DFT results

Crystal; Case; Method; Remark; Lowest principal value of the force dipole tensor at defect charge q = 0 (positive when it dilates the crystal) [eV]; Median of the three elastic dipole tensor eigenvalues for the defect with charge 0 (positive when the crystal tends to expand) [eV]; Maximum eigenvalue of the elastic dipole tensor Pij for q = 0 (positive = expansive) [eV]
corundum (Al2O3); zinc–magnesium complex (Zn_Al–Mg_Al), in its lowest form at each charge; DFT (r2SCAN); "the supercell may bias an open shell's anisotropy; not checked against measurements"; 11.4; 13.2; 14.2